{"compound": "C18H16ClN2OP", "space_group": "P-1", "method": "r2SCAN+rVV10", "hole mass (at 9° from [110]) [m_e]": 4.8, "hole mass (at 16° from the normal to the ab plane) [m_e]": 23}